First-principles data

Q: What does r²SCAN give for an isolated sheet of ZnSn$_{3}$O$_{4}$ in Amm2 (1-layer-thick film) (remark: doubtful)?
A: The ionization energy is 5.1 eV.

Q: What does HSE06 give for GaIn$_{3}$PAs$_{3}$ (010) in Cm (6.3-Å-thick slab)?
A: The ionization energy is 5.4 eV.

Q: What does HSE06 give for an isolated sheet of CoSb$_{2}$F$_{12}$ in P$\bar{1}$ (1-layer-thick film)?
A: The ionization energy is 10.1 eV.

Task: estimate the WC result for a thin (110)-oriented layer of PdBaS$_{2}$ (approx. thickness 11 Å, Sr instead of the outermost Ba).
Answer: ionization energy 3.7 eV

Task: estimate the r²SCAN result for a sheet of h-BN in P63/mmc (1 layer).
Answer: ionization energy 6.0 eV

Q: What does r²SCAN+SOC give for ZnBeTe$_{2}$ (110) in I$\bar{4}$2d (10.3-Å-thick slab)?
A: The ionization energy is 5.3 eV.

Task: estimate the r²SCAN result for Co$_{3}$CsO$_{6}$ (100) in C2/m (9.4-Å-thick slab).
Answer: ionization energy 5.5 eV

Task: estimate the r²SCAN result for an isolated sheet of CuGeO$_{3}$ in C2/m (2-layer) (remark: not the ground state).
Answer: ionization energy 6.9 eV

Task: estimate the r²SCAN result for the (100) surface of RbAg3Se2 in C2/m (15.0 Å film).
Answer: ionization energy 4.1 eV

Task: estimate the TASK result for AlGa$_{2}$P$_{2}$Sb (010) in Cm (4.0-Å-thick slab).
Answer: ionization energy 5.7 eV

Q: What does r²SCAN give for tetragonal WBaO$_{4}$ (001) (12.5-Å-thick slab)?
A: The ionization energy is 7.2 eV.

Q: What does PBEsol give for IrBaCsH$_{6}$ (110) in F$\bar{4}$3m (11.7-Å-thick slab)?
A: The ionization energy is 4.1 eV.